First-principles data

Compound, Symmetry, Functional, Remark, Computed band gap Eg [eV]
AlGe, P-1, HSEsol, doubtful, 0.27